Calculated properties

BaMgS2 (P4/mmm)
functional: PET-OMAD-S (machine-learned potential)
remark: doubtful: the cell and its end members may not have kept one structure
E_mix (ref. MgS and BaS, both Fm3̄m): 344.2 meV/atom